We ran HSE06 on r²SCAN geometries on an O atom (bonded to 2 Ga and 1 Zn; 2.80 Å from the defect) at an O vacancy (charge 0; the missing O was bonded to 1 In, 2 Ga and 1 Zn; nearest metals Zn at 1.5 Å, Ga at 1.7 Å, Ga at 2.3 Å, In at 2.4 Å and Ga at 3.7 Å) in InGaZnO4 in a low-density amorphous state at 5.53 g/cm³ (remark: such values missed their lab check; a learned potential made the glass) and found that its nuclear quadrupole coupling constant C_Q of ¹⁷O is 5.17 MHz.